Within r2SCAN+rVV10, the reaction SiH2Cl2(g) → SiHCl2* + H* (dissociative adsorption) at neighbouring atoms of two dimers in one row (bare Si and bare Si) on otherwise H-covered Si(001)-2×1 (2.36 nm² cell) is found to have a Si-Si bond length of the newly formed bond in the product of 2.33 Å and a H-Si bond length of the newly formed bond in the product of 1.49 Å.